{"compound": "FeZnGe₂O₆", "space_group": "P2₁/c", "method": "r2SCAN+U", "magnetic moment [μ_B/atom]": 0.00}
{"compound": "Cd₂Hg₂MgTe₅", "space_group": "I4̄m2", "method": "r2SCAN+rVV10", "energy separation ΔE to the next valence band [eV]": 0.00}
{"compound": "Co₃YC", "space_group": "Pm3̄m", "method": "r2SCAN meta-GGA", "ε″ (interband, 3 eV)": 13, "ε″ (interband, 5 eV)": 10}
{"compound": "In₂ZnRh₂Mg₅", "space_group": "P4/mbm", "method": "r2SCAN meta-GGA", "avg. Bader charge (Mg) [e]": 1.45, "avg. Bader charge (Rh) [e]": -2.41, "avg. Bader charge (Zn) [e]": -1.60, "avg. Bader charge (In) [e]": -0.42}